Calculations on KAgSnF6 (space group F-43m) with r2SCAN yield a volume per atom of 18 A^3/atom.